Computed values

HfO2 (space group Pca21), W on Hf's site, charge -3, spin 1/2, about C1 symmetry, nucleus: W with 5 O at 2.03 to 2.32 Å and 1 Hf at 2.92 Å, part of the defect and with the most spin
functional: HSE
remark: transition-metal guests' couplings missed their lab check; much of the isotropic part may be the PAW potential's error; the PAW potential made test molecules' isotropic parts too large; the electron may be partly the host's own; the orbital term is left out, and may be large; the isotropic part lacks core polarization; in a test radical the isotropic part was over 25% off the all-electron value
¹⁸³W isotropic hyperfine coupling constant: -80.1 MHz

ordered Hf0.5Zr0.5O2 (space group Pc, monoclinic), Ga_{Hf}-W_{Hf} pair, polar orthorhombic phase, Hf and Zr in alternate (001) planes, charge -1, spin 1, about C1 symmetry, nucleus: W with 7 O at 1.99 to 2.30 Å, part of the defect and with the most spin
functional: DD-PBE0 on HSE06 geometries
remark: transition-metal guests' couplings missed their lab check; much of the isotropic part may be the PAW potential's error; the PAW potential made test molecules' isotropic parts too large; the orbital term is left out, and may be large; the isotropic part lacks core polarization
¹⁸³W isotropic hyperfine coupling constant: -198 MHz